DFT results

Crystal; Case; Method; Remark; Result
a-InGaZnO4 (low density, 5.24 g/cc); O atom (bonded to 1 In and 3 Zn at 1.97 to 2.18 Å), defect-free, melt-quenched sample 8; LAK on r2SCAN geometries; "such values missed their lab check; a learned potential made the glass"; ¹⁷O quadrupolar coupling constant C_Q 1.20 MHz
a-InGaZnO (In:Ga:Zn = 4:2:3); "O atom (bonded to 1 Ga and 1 Zn; to 1 In, 1 Ga and 1 Zn without the defect; 2.16 Å from the defect) at an O vacancy (charge +2; the missing O was bonded to 1 In, 2 Ga and 1 Zn; nearest metals In at 2.2 Å, Ga at 2.2 Å, Ga at 2.4 Å, Zn at 3.1 Å and Ga at 3.2 Å)"; DFT-r2SCAN; "such values missed their lab check; a learned potential made the glass; the structure isn't a minimum in HSE06; the sign means little, as η is near 1"; "¹⁷O quadrupolar coupling constant C_Q 4.51 MHz; asymmetry η_Q of the quadrupole coupling tensor 0.96"
a-InGaZnO (In:Ga:Zn = 2:2:1); "O atom (bonded to 2 Ga and 1 Zn; 3.71 Å from the defect) at interstitial H (charge +1; as a hydroxyl; nearest metals Zn at 2.4 Å, In at 2.4 Å, Zn at 2.6 Å, Ga at 2.7 Å and Zn at 2.9 Å)"; HSE06 on r2SCAN geometries; "such values missed their lab check; a learned potential made the glass"; ¹⁷O quadrupolar coupling constant C_Q 5.93 MHz
amorphous Ga-Zn-O with Ga:Zn = 1:1; "O atom (bonded to 2 Ga and 1 Zn; 3.85 Å from the defect) at an O vacancy holding two H (charge +2; as one H on metal and a hydroxyl; the missing O was bonded to 2 Ga and 1 Zn; nearest metals Ga at 1.7 Å, Ga at 2.1 Å, Zn at 2.2 Å, Zn at 3.3 Å and Zn at 3.5 Å)"; LAK on r2SCAN geometries; "such values missed their lab check; a learned potential made the glass"; ¹⁷O quadrupolar coupling constant C_Q 4.64 MHz
amorphous In-Ga-O with In:Ga = 1:2; "O atom (bonded to 1 In and 2 Ga; 3.11 Å from the defect) at an O vacancy holding one H (charge +1; as H on metal; the missing O was bonded to 1 In and 2 Ga; nearest metals Ga at 1.9 Å, Ga at 2.0 Å, In at 2.3 Å, In at 3.3 Å and Ga at 3.5 Å)"; DFT-r2SCAN; "such values missed their lab check; a learned potential made the glass"; "¹⁷O quadrupolar coupling constant C_Q 6.05 MHz; asymmetry η_Q of the quadrupole coupling tensor 0.05"
a-InGaZnO (In:Ga:Zn = 2:1:1); "O atom (bonded to 3 In and 1 Zn; 3.55 Å from the defect) at interstitial H (charge -1; as H on metal; nearest metals In at 1.8 Å, Ga at 2.6 Å, Zn at 2.7 Å, Zn at 2.7 Å and In at 2.7 Å)"; DFT-r2SCAN; "such values missed their lab check; a learned potential made the glass; usually not the lowest form at this charge; includes a lasting rearrangement of the glass"; "¹⁷O quadrupolar coupling constant C_Q 1.79 MHz; asymmetry η_Q of the quadrupole coupling tensor 0.84"
amorphous In-Zn oxide (In:Zn = 1:3); O atom (bonded to 1 In and 3 Zn at 1.93 to 2.26 Å), defect-free, quenched sample 3; LAK on r2SCAN geometries; "such values missed their lab check; a learned potential made the glass"; ¹⁷O quadrupolar coupling constant C_Q -2.05 MHz
a-InGaZnO (In:Ga:Zn = 5:1:6); O atom (bonded to 2 In and 2 Zn at 2.07 to 2.19 Å), defect-free, melt-quenched sample 2; r2SCAN with semicore states; "such values missed their lab check; a learned potential made the glass"; ¹⁷O quadrupolar coupling constant C_Q -3.54 MHz
a-InGaZnO (In:Ga:Zn = 1:2:1); O atom (bonded to 2 In and 1 Zn at 1.93 to 2.20 Å), defect-free, melt-quenched sample 1; LAK on r2SCAN geometries; "such values missed their lab check; a learned potential made the glass"; ¹⁷O quadrupolar coupling constant C_Q 5.21 MHz
a-InGaZnO (In:Ga:Zn = 1:1:2); "O atom (bonded to 1 In, 1 Ga and 1 Zn; 3.31 Å from the defect) at interstitial H (charge +1; as a hydroxyl; nearest metals Ga at 2.4 Å, Zn at 2.5 Å, Ga at 3.2 Å, In at 3.3 Å and In at 3.6 Å)"; DFT-r2SCAN; "such values missed their lab check; a learned potential made the glass"; "¹⁷O quadrupolar coupling constant C_Q 4.42 MHz; asymmetry η_Q of the quadrupole coupling tensor 0.48"
amorphous In2O3; O atom (bonded to 3 In at 2.07 to 2.13 Å), defect-free, melt-quenched sample 1; DFT-r2SCAN; "such values missed their lab check; a learned potential made the glass"; "¹⁷O quadrupolar coupling constant C_Q 3.90 MHz; asymmetry η_Q of the quadrupole coupling tensor 0.53"
amorphous In-Zn-O with In:Zn = 1:1; O atom (bonded to 2 In and 2 Zn at 1.91 to 2.20 Å), defect-free, melt-quenched sample 1; LAK on r2SCAN geometries; "such values missed their lab check; a learned potential made the glass"; ¹⁷O quadrupolar coupling constant C_Q -2.16 MHz
a-InGaZnO (In:Ga:Zn = 3:2:1); "O atom (bonded to 1 In, 1 Ga and 1 Zn; 3.66 Å from the defect) at interstitial H (charge +1; as a hydroxyl; nearest metals Ga at 2.4 Å, In at 2.6 Å, In at 2.9 Å, In at 2.9 Å and In at 3.1 Å)"; LAK on r2SCAN geometries; "such values missed their lab check; a learned potential made the glass; includes a lasting rearrangement of the glass"; ¹⁷O quadrupolar coupling constant C_Q 4.93 MHz
amorphous Ga-Zn-O with Ga:Zn = 2:1; O atom (bonded to 1 Ga and 2 Zn at 1.82 to 1.99 Å) (the higher in coupling of 2 such), defect-free, melt-quenched sample 1; LAK on r2SCAN geometries; "such values missed their lab check; a learned potential made the glass"; ¹⁷O quadrupolar coupling constant C_Q 3.94 MHz
a-InGaZnO (In:Ga:Zn = 2:1:2); O atom (bonded to 3 In at 2.12 to 2.18 Å), defect-free, melt-quenched sample 1; r2SCAN with semicore states; "such values missed their lab check; a learned potential made the glass"; ¹⁷O quadrupolar coupling constant C_Q 5.07 MHz
a-InGaZnO (In:Ga:Zn = 3:1:2); O atom (bonded to 1 In and 3 Zn at 1.92 to 2.14 Å), defect-free, melt-quenched sample 3; r2SCAN with semicore states; "such values missed their lab check; a learned potential made the glass"; ¹⁷O quadrupolar coupling constant C_Q 1.86 MHz